Simulation summary

Within HSE12s, a vanadium dopant on a Mn site in MnNa2TeO6 (R3) (1/4 substitution) (remark: doubtful) is found to have a calculated widest gap near the Fermi level of 3.733 eV. A Ta_Zr center (site 4 of 4) in Zr4Sr4O11 (P1) (1/8 substitution) was studied in HSE, where its calculated widest gap near the Fermi level equals 3.166 eV and its calculated gap between filled and empty levels equals 0.000 eV. Within AM05, a Ge_P center (site 3 of 5) in Al5GaP5As (Pm) (1/10 substitution) is found to have a calculated widest gap near the Fermi level of 0.642 eV and a calculated gap between filled and empty levels of 0.000 eV. Within RS-DDH, a neutral V_Zn center in ZnSn2MgO4 (Pm) (32-atom simulation cell) is found to have a calculated widest gap near the Fermi level of 1.217 eV and a calculated gap between filled and empty levels of 0.901 eV. Within RS-DDH, InNaCs2H6 (Fm-3m) is found to have a calculated widest gap near the Fermi level of 3.091 eV and a calculated gap between filled and empty levels of 3.091 eV. A Te_S center (4-fold site) in MgS2O7 (P-1) (1/8 substitution) was studied in evGW0@PBEsol, where its calculated widest gap near the Fermi level equals 7.702 eV and its calculated gap between filled and empty levels equals 7.702 eV. Within DD-RSH-CAM, a neutral Al_In center (site 1 of 2) in AlIn2N3 (P63mc) (48-atom simulation cell) is found to have a calculated widest gap near the Fermi level of 1.799 eV and a calculated gap between filled and empty levels of 1.799 eV. Within HSE, Pt2SnTiS8 (P3m1) is found to have a calculated widest gap near the Fermi level of 0.727 eV and a calculated gap between filled and empty levels of 0.727 eV.